## non-polar orthorhombic (Pbcn) HfO2 with Sc on 12.5% of the cation sites and W on 6.25% of the cation sites, stress-free, one quasi-random Hf26Sc4W2O64 cell
HSE06 on r2SCAN+rVV10 geometries results
remark: not checked against measurements
calculated band gap (counting any defect levels): 4.25 eV

## La-substituted Pbca HfO2 (antipolar orthorhombic), La/(all cations) = 6.25%, compensating O vacancy site fraction = 1.56%, clamped to the polar phase's (001) plane at +2% biaxial strain, in its own lowest orientation, one quasi-random Hf30La2O63 cell
r2SCAN+rVV10 results
remark: not checked against measurements
calculated band gap (counting any defect levels): 4.22 eV

## α-In2Se3-type monolayer of Al2SSe2 (S-Al-Se-Al-Se from the bottom), the polar form is the one with its fourfold metal below, in the reversed form with its fourfold metal above, on the polar form's lattice
HSE06 on r2SCAN+rVV10 geometries results
remark: not checked against measurements
calculated band gap: 2.58 eV

## monoclinic Hf0.5Zr0.5O2, space group P21/c, anion-doped with carbon (3.12% of anion sites) and containing 3.12% compensating oxygen vacancies, stress-free, one quasi-random Hf16Zr16C2O60 cell
HSE06 on r2SCAN+rVV10 geometries results
remark: not checked against measurements
calculated band gap (counting any defect levels): 3.67 eV

## Ca-doped zinc-blende ZnS (8.33% of cations replaced), stress-free, one quasi-random Zn44Ca4S48 cell
r²SCAN results
remark: the same calculation in HSE06 missed its lab check
calculated band gap (counting any defect levels): 2.71 eV

## (Sc, P):HfO2, antipolar orthorhombic Pbca, Sc/(all cations) = 9.38%, P/(all cations) = 9.38%, stress-free, one quasi-random Hf26Sc3P3O64 cell
HSE06 on r2SCAN+rVV10 geometries results
remark: not checked against measurements
calculated band gap (counting any defect levels): 5.49 eV

## antipolar Pbca phase of HfO2 with uncompensated oxygen vacancies at 3.12% of the oxygen sites, clamped to the polar phase's (001) plane at +2% biaxial strain, in its own lowest orientation, Hf32O62 cell
HSE06 on r2SCAN+rVV10 geometries results
remark: not checked against measurements
calculated band gap (counting any defect levels): 2.15 eV

## tetragonal (P42/nmc) ZrO2 with Ho on 6.25% of the cation sites and compensating vacancies on 1.56% of the O sites, stress-free, one quasi-random Zr30Ho2O63 cell
HSE06 on r2SCAN+rVV10 geometries results
remark: not checked against measurements; 4f levels left out
calculated band gap (counting any defect levels): 5.64 eV